When the reaction HfCp(NMe2)3 → C11H22HfN3* + H* (by C-H scission; HfCp(NMe2)3 = (cyclopentadienyl)tris(dimethylamido)hafnium) at a full inhibitor layer of 2,2,6,6-tetramethyl-3,5-heptanedione (enol) (bound by Hthd → C11H19O2* + ½ H2; 1.3 per nm²), less one molecule per cell, on clean (111) facet of Cu (supercell area of 1.48 nm²) is calculated with r2SCAN+rVV10 (remark: not checked against measurements; the inhibitors move aside, over an unknown barrier), the transition-state energy (relative to the separated reactants) is -0.73 eV, the activation barrier (from the adsorbed state) is 0.70 eV and the shift of the transition-state energy by the inhibitor (inhibited less uninhibited surface, each at its best site) is -0.08 eV.
We ran r2SCAN+rVV10//rev-vdW-DF2 on Al(CH3CH(CH2)CH3)2(Cp)* → Al(CH3CH(CH2)CH3)2* + (Cp)* on the Al/Ni-terminated NiAl(110) surface (remark: this method puts whole depositions too far uphill) and found that its reaction energy (each species adsorbed separately) is -0.85 eV.
We ran HISS on a regular Si-Si bond with added H and OH near the interface of SiO2 on Si(001) (model 2) (distance from interface 1 into the Si: 1.9 Å) (remark: one site in one model; shallow levels aren't counted; a lower structure may be missing) and found that its stable charge across the gap of Si is 0.00 e.
We ran r2SCAN+rVV10 on defect-pyrochlore-type CdZrO3 (stress-free, space group Fd-3m) (remark: not checked against measurements; the defect-pyrochlore cell is probably only metastable; the defect-pyrochlore cell's phonons weren't tested) and found that its shortest lattice constant is 10.418 Å, its middle lattice constant is 10.418 Å, its longest lattice constant is 10.418 Å, its volume per formula unit is 70.67 Å³ and its largest displacement from an ideal site is 0.31 Å.
We ran HSE06 on W incorporated on the Hf sublattice complexed with a vacancy on the Hf sublattice in HZO in #7 (alloy with ordered site occupancies, energetically preferred defect structure taken separately for each charge) (remark: the supercell may bias an open shell's anisotropy; it may have changed its form; not checked against measurements) and found that its change in formation energy at a hydrostatic volume change of +1.5% (charge -3, Fermi level at the valence band top) is -193 meV, its change in formation energy at +2% biaxial strain in the (001) plane (charge -3, Fermi level at the valence band top) is -328 meV and its change in formation energy at +1% strain under uniaxial stress along [100] (charge -3, Fermi level at the valence band top) is -38 meV.
When an O vacancy holding one H in amorphous Ga-Zn oxide (Ga:Zn = 1:2) (charge -1, with H bonded to Zn at 1.66 Å, Zn at 1.69 Å, and 2.63 Å from the nearest O) is calculated with r2SCAN (remark: a learned potential made the glass; this method's wavenumbers just missed their lab check), the highest harmonic wavenumber of H is 1593 cm-1 and the Bader charge of H is -0.44 e.
When C incorporated on the O sublattice complexed with an interstitial H atom in alpha-alumina (most stable configuration of each charge state) is calculated with DD-r2SCAN (remark: not checked against measurements), the transition level above valence band (+1/0) is 3.39 eV, the pressure coefficient of the transition level's height above the valence band (+1/0) is -4 meV/GPa and the pressure coefficient of the transition level's depth below the conduction band (+1/0) is 55 meV/GPa.
We ran harmonic transition-state theory on rev-vdW-DF2 on the fragmentation of surface-bound Mo(NH)(CO)3 into surface-bound Mo(CO)3 and NH on the (001) face of beta-Mo2N terminated by molybdenum and nitrogen (remark: this method missed its lab check on barriers) and found that its log10 of the forward rate constant in s⁻¹ (200 °C) is 6.7, its log10 of the forward rate constant in s⁻¹ (300 °C) is 7.8, its log10 of the forward rate constant in s⁻¹ (400 °C) is 8.7 and its log10 of the backward rate constant in s⁻¹ (300 °C, per site at unit coverages) is 8.9.
When AlMe2Cl on clean RuO2(110) (not dissociated, surface concentration 0.85E14 cm-2) is calculated with rev-vdW-DF2 (remark: the same calculation in r2SCAN+rVV10 missed its lab check; partly dissociated, with a bond stretched by over 18%; counts from the monomer, though the vapour can be largely dimers; at best metastable, as a reacted form is lower in r2SCAN+rVV10), the adsorption energy (negative if bound) is -2.75 eV.
We ran PBE0-D3(BJ)//ωB97X-D3(BJ) on the production of SiH3⁻ plus TaF4 by dissociative attachment of a free electron to vapor-phase Ta(SiH3)F4 (remark: not checked against measurements) and found that its thermochemical threshold energy at 0 K is 0.96 eV.
When FE o-phase HfO2 (Pca2_1) containing substitutional Y (12.5% of cations, filling adjacent bc cation planes in turn) and compensating O vacancies (3.12% of O sites) (mechanically free Hf28Y4O62 cell, single-domain switching, spacer layers turning polar and polar layers nonpolar) is calculated with r2SCAN (remark: the same calculation in r2SCAN+rVV10 missed its lab check; real films switch at far lower fields), the intrinsic coercive field from the path's steepest slope (forward) is 9.9 MV/cm and the intrinsic coercive field from the path's steepest slope (backward) is 8.4 MV/cm.
When the etch step *Ti + *OH + HCl(g) + H2O(g) → *Ti-Cl + H2O(g) + H2O(g) (HCl turning OH into H2O, with H2O as the proton's relay) on anatase TiO2(001) with 4.7 terminal OH groups per nm², hydroxylated (cell area 1.28 nm²) is calculated with ωB97M-V//r2SCAN+rVV10 (remark: not checked against measurements; a barrierless path may exist; a higher saddle may lie on the way; the saddle covers only a later part of the step; the saddle covers only part of the step), the reverse barrier (from the adsorbed products) is 0.71 eV.
When the reaction AlHI2(g) + e⁻ → AlI2⁺(g) + H⁻(g) + e⁻ is calculated with r2SCAN-D4//ωB97X-D3(BJ) (remark: not checked against measurements), the thermochemical threshold energy at 0 K is 9.83 eV.
When the reaction SnCl4 → SnCl3* + Cl* on Si(100)-(2×1), with one H on each dimer atom (1.18 nm² cell, gas at 10 Pa) is calculated with transition-state theory on HSE06-D3(BJ)//r2SCAN+rVV10 (remark: r2SCAN+rVV10 missed its lab check on sticking probabilities; with estimated vibrations), the log10 of the net rate per site in s⁻¹, ignoring competing reactions (150 °C) is -15.4, the log10 of the net rate per site in s⁻¹, ignoring competing reactions (250 °C) is -12.4, the log10 of the net rate per site in s⁻¹, ignoring competing reactions (350 °C) is -10.4 and the log10 of the net rate per site in s⁻¹, ignoring competing reactions (450 °C) is -8.8.
We ran rev-vdW-DF2//r2SCAN+rVV10 on the reaction GeH3* → GeH2* + H* (decomposition of an adsorbed fragment; the group's H moves to a surface Ge atom that is three or more bonds from its site, and its Ge atom bonds to a surface Ge atom that is two bonds from its site) at the two atoms of one dimer (Ge-GeH3 and Ge-H) on otherwise bare Si(001)-2×1 with a single-atomic-layer Ge termination (surface supercell of 2.36 nm²) (remark: not checked against measurements) and found that its reaction energy (to the product, at the best site found) is -0.33 eV.
When H incorporated on the P sublattice in ZB indium phosphide is calculated with r2SCAN+rVV10, the distance from the H atom to its nearest neighbour, In (charge +2) is 2.11 Å, the displacement of the H atom from the lattice site (charge +2) is 0.85 Å, the distance from the H atom to its nearest neighbour, In (charge 0) is 1.95 Å and the displacement of the H atom from the lattice site (charge 0) is 1.37 Å.
We ran detailed balance with unit sticking on optB88-vdW//rev-vdW-DF2 on CO2 adsorbed on the Si-terminated (10-11) surface of hexagonal MoSi2 (remark: the same calculation in rev-vdW-DF2 missed its lab check on binding energies) and found that its log10 of the desorption rate constant in s⁻¹ (200 °C) is 10.7, its log10 of the desorption rate constant in s⁻¹ (300 °C) is 11.8 and its log10 of the desorption rate constant in s⁻¹ (400 °C) is 12.5.
When B incorporated on the Si sublattice complexed with P incorporated on the Si sublattice in low quartz (silica) (charge 0, C1 symmetry, local vibrational mode: the highest of 6) is calculated with r2SCAN, the share of the mode's kinetic energy (on the defect's B) is 0.51, the share of the mode's kinetic energy (on an O 1.37 Å from the defect's B, the higher in share of 2 such) is 0.23, the share of the mode's kinetic energy (on an O 1.37 Å from the defect's B, the lower in share of 2 such) is 0.11 and the angle of the motion from the c axis (for the defect's B) is 55 degrees.
When a C atom (in C2H5Ga; bonded to 3 H and C) of reacted GaEt3 (split into C2H5Ga (on Ir and O), C2H5 (on O) and C2H5 (on Ir)) on 0.25 ML O(fcc)/Ir(111)-(2×2) (surface coverage 0.98 nm⁻²) is calculated with r2SCAN ΔSCF on r2SCAN+rVV10 geometries (remark: its lab check passed, but had no case like this; other products may be lower), the core-level C 1s binding energy (from the Fermi level, calibrated to one measured line) is 284.03 eV.
When an O atom (neighbours Ga at 1.92 Å (which has 4 O), Zn at 1.97 Å (4 O), Zn at 1.99 Å (4 O), Zn at 2.05 Å (4 O); 2.48 Å from the defect) at an O vacancy (charge +2; the missing O was bonded to 1 In and 3 Zn; nearest metals Zn at 2.0 Å, Zn at 2.0 Å, Zn at 2.3 Å, In at 2.4 Å and In at 3.3 Å) in amorphous In-Ga-Zn oxide (In:Ga:Zn = 1:1:2) is calculated with HSE06 on r2SCAN geometries (remark: such values missed their lab check; a learned potential made the glass; includes a lasting rearrangement of the glass), the quadrupole coupling C_Q of ¹⁷O is 2.13 MHz and the field-gradient asymmetry η is 0.86.
When Ru(tmm)(CO)3 adsorbed on Ru(0001) precovered with 10.1 O per nm² (1.59 nm² cell, tmm: trimethylenemethane) is calculated with rev-vdW-DF2 (remark: this method missed its lab check on clean surfaces), the adsorption energy (negative if bound) is -1.45 eV.
When the ionization of [TaCl2(OH)3(H2O)] in water to its conjugate base [TaCl2(OH)4]⁻ and H⁺ is calculated with PBE0-D3(BJ)/SMD//B3LYP-D4 with 12 explicit outer waters (remark: the same calculation in ωB97M-V/SMD missed its lab check; the method's mean absolute error on like measurements is 2.2 log units), the pKa at 25 °C is 0.5.
We ran LDA on AlN (wurtzite), Hf content 6.25% of cation sites, compensating cation vacancies 2.08% of cation sites ((0001) film, equibiaxial strain -3%, one SQS realization (Al44Hf3N48), single polarization domain) (remark: not checked against measurements) and found that its piezoelectric constant e33 is 1.22 C/m², its piezoelectric constant e31 is -0.77 C/m², its piezoelectric constant e15 is -0.61 C/m² and its piezoelectric constant e31,f of a clamped film is -1.13 C/m².
When a Ga atom (bonded to 4 O; 2.86 Å from the defect) at interstitial H (charge -1; as a hydroxyl; nearest metals Ga at 2.4 Å, In at 2.4 Å, In at 2.7 Å, Ga at 2.9 Å and In at 2.9 Å) in amorphous In-Ga-Zn-O (In:Ga:Zn = 5:1:3) is calculated with r2SCAN (remark: such values missed their lab check; a learned potential made the glass; the structure isn't a minimum in HSE06; metals trap two of the electrons, and in HSE06 such forms are almost never as stable as charge +1; includes a lasting rearrangement of the glass), the quadrupole coupling C_Q of ⁷¹Ga is -17.3 MHz and the field-gradient asymmetry η is 0.86.
We ran PBEsol on r2SCAN+rVV10 geometries on Y(Hf) substitutional point defect at the 180° domain wall with (100) wall plane in FE orthorhombic Pca2_1 Hf0.5Zr0.5O2 (tetragonal distortion pattern retained, polar layers in registry, alternating (001) cation planes, q = -1, defect at fractional coordinates (0, 0, 0) of the nonpolar parent, 51 Å² of wall per defect) (remark: not checked against measurements; the two domains differ here, though by symmetry they shouldn't; uncorrected for its images' field, which can attract the wall) and found that its size of its energy difference between the two domains is 0.028 eV.
When W incorporated on the Zr sublattice in monoclinic zirconia in #14 (spin state with total moment 2 μB for defect charge 0 and 3 μB for defect charge -1) is calculated with DD-r2SCAN + one-dimensional multiphonon theory with HSE06 coupling (remark: from an extrapolated curve; other routes probably dominate; such values missed their lab check badly, and real capture can be far faster), the direct multiphonon capture cross-section at 300 K (electron capture at charge 0) is 1e-16 cm².
When C on Si's site in beta-Si3N4 in P63/m (charge 0, Cs symmetry) is calculated with PBEsol at r2SCAN's lattice, the mean distance from C to 4 N neighbours (for the defect's C) is 1.526 Å.
When the reaction Si3H8* → SiH3SiHSiH3* + H* on Si-terminated CoSi2(111) precovered with 6.3 CH2CHCH2 per nm² (A = 1.12 nm²) is calculated with rev-vdW-DF2 (remark: the surface itself rearranges; the search may have missed a lower arrangement of the layer; the barrier may be too low, as DFT didn't follow the whole path), the Si-H distance in the transition state (breaking bond) is 2.21 Å, the magnitude of the transition state's imaginary frequency (rigid slab) is 517 cm-1, the net Bader charge on the adsorbate in the transition state is -0.43 e and the zero-point correction to the forward barrier is -0.07 eV.
When one HF molecule in H-free amorphous silicon oxycarbide with 9 at.% C (Si42C10O64 model) (energetically preferred site in one glass model, centered 2.59 Å from the nearest atom of the unperturbed network, closest approach H–O at 1.71 Å, guest at rest) is calculated with r2SCAN+rVV10 (remark: the glass is a bond-switching model; for the intact gas, which may also react with the glass), the harmonic wavenumber of the guest with the glass held still (highest mode) is 3630 cm-1, the harmonic wavenumber of the guest with the glass held still (2nd highest mode) is 720 cm-1, the harmonic wavenumber of the guest with the glass held still (3rd highest mode) is 570 cm-1, the harmonic wavenumber of the guest with the glass held still (4th highest mode) is 170 cm-1, the harmonic wavenumber of the guest with the glass held still (5th highest mode) is 110 cm-1 and the harmonic wavenumber of the guest with the glass held still (6th highest mode) is 80 cm-1.
We ran PBE0-D3(BJ)//ωB97X-D3(BJ) on the gas-phase dissociative electron attachment e⁻ + AsH2(NHMe) → AsH2⁻ + NHMe (remark: not checked against measurements) and found that its thermochemical threshold energy at 0 K is 1.26 eV.
We ran PBE0-D3(BJ)//ωB97X-D3(BJ) on the reaction CHF2OCH3(g) + e⁻ → CH3OCF2⁺(g) + H⁻(g) + e⁻ (parent molecule: difluoromethyl methyl ether) (remark: not checked against measurements) and found that its thermochemical threshold energy at 0 K is 10.87 eV.
When a Cu-on-Al antisite defect in Cu2Al3 in #164 (Wyckoff multiplicity 1, site symmetry -3m.) is calculated with r2SCAN + dilute-defect thermodynamics with r2SCAN vibrations (remark: not checked against measurements), the log10 of the equilibrium concentration per lattice site at 400 °C (stoichiometric crystal) is -2.9, the log10 of the equilibrium concentration per lattice site at 400 °C (0.2 at.% excess Al) is -3.0 and the log10 of the equilibrium concentration per lattice site at 400 °C (0.2 at.% excess Cu) is -2.7.